Computed values

The (0 1 0) facet of monoclinic RuRhTe₄ (P2₁/c) (thickness t = 12.8 Å) was studied in HSE (remark: doubtful: it includes the strain energy of another functional's geometry), where its surface formation energy equals 0.6 J/m².

The (1 0 0) facet of tetragonal BaCuSn₃ (I4mm) (thickness t = 9.8 Å) was studied in vdW-DF2 (remark: doubtful: it includes the strain energy of another functional's geometry), where its surface formation energy equals 0.3 J/m².

The (1 0 0) facet of matlockite-type TbOCl (thickness t = 5.8 Å) was studied in MACE-MPA-0 (machine-learned potential), where its surface formation energy equals 0.8 J/m².

Within GGA-PBEsol, the (1 0 0) facet of monoclinic Hf₃C₂O (C2/m) (thickness t = 4.9 Å) is found to have a surface formation energy of 2.9 J/m².

The (1 0 0) facet of orthorhombic Au₃In₅Sb (Imm2) (thickness t = 9.3 Å) was studied in DFT-LDA (remark: doubtful: it includes the strain energy of another functional's geometry), where its surface formation energy equals 0.8 J/m².

The (101̄0) facet of hexagonal Ti₅Ta (P6̄2m) (thickness t = 13.0 Å) was studied in PET-OMat-S (machine-learned potential), where its surface formation energy equals 1.8 J/m².

Within GGA-PBEsol, the (1 0 0) facet of tetragonal UGeTe (I4/mmm) (thickness t = 6.1 Å) is found to have a surface formation energy of 1.3 J/m².

Within r²SCAN, the (0 1 0) facet of orthorhombic PbTe₂ (Pnnm) (thickness t = 11.8 Å) is found to have a surface formation energy of 0.2 J/m².

The (101̄1) facet of trigonal CeAl₂Ge₂ (P3̄m1) (thickness t = 9.7 Å) was studied in r²SCAN (remark: doubtful: it includes the strain energy of another functional's geometry), where its surface formation energy equals 0.8 J/m².

The (1 0 1) facet of tetragonal La₅In₃ (I4/mcm) (thickness t = 13.8 Å) was studied in GGA-PBEsol, where its surface formation energy equals 0.9 J/m².

The (110) surface of NbCoGe (F-43m) (14.0 Å film) was studied in HISS (remark: doubtful: it includes the strain energy of another functional's geometry), where its surface formation energy equals 2.9 J/m².

Within r²SCAN, the (11-20) surface of KAuCl2 (P63/mmc) (5.0 Å film) is found to have a surface formation energy of 0.1 J/m².

The (112̄0) facet of rhombohedral Co₄PtNi₃ (R3m) (thickness t = 6.3 Å) was studied in EAM (force field), where its surface formation energy equals 2.3 J/m².

The (1 0 0) facet of orthorhombic Ca₂ZrO₄ (Pbam) (thickness t = 5.7 Å) was studied in r2SCAN+D3(BJ)-ATM, where its surface formation energy equals 1.7 J/m².

The (1 1 0) facet of rock-salt InAs (thickness t = 12.0 Å) was studied in r²SCAN, where its surface formation energy equals 0.6 J/m². In the lab, InAs (F-43m) shows a surface energy of 0.43 J/m² (single crystal, (110) face, indentation).

Within MACE-MPA-0 (machine-learned potential), the (11-20) surface of CaLa2ZrO6 (R-3) (8.9 Å film) is found to have a surface formation energy of 0.8 J/m².